Calculated properties

Compound  System  Method  Remark  Electron potential energy step due to the dopant, SiO2 side minus SiC side [eV]
Hf substituting for Si at the SiO2/4H-SiC(0001) interface  2D concentration of 1.74×10¹⁴ atoms per cm²  r2SCAN  a nearly equal site gives another shift; includes band bending; an idealized interface; this method failed its lab check  -0.65
N in place of C at the interface of SiO2 on 4H-SiC(0001)  0.58×10¹⁴ per cm²  r2SCAN  a nearly equal site gives another shift; includes band bending; an idealized interface; this method failed its lab check  -0.68